Simulation summary

antipolar orthorhombic (Pbca) Hf0.5Zr0.5O2 doped with 3.12 cat.% Ca, charge-compensated by oxygen vacancies on 1.56% of the O sites, polar-phase (111) in-plane lattice, ε_∥ = 0%, this phase in its lowest-energy epitaxial orientation, single quasirandom Zr16Hf15CaO63 supercell | r²SCAN+rVV10 | effective coordination number of Ca: 6.0 | mean bond length of Ca: 2.306 Å | effective coordination number of Hf: 6.7 | mean bond length of Hf: 2.130 Å | effective coordination number of Zr: 6.7 | mean bond length of Zr: 2.150 Å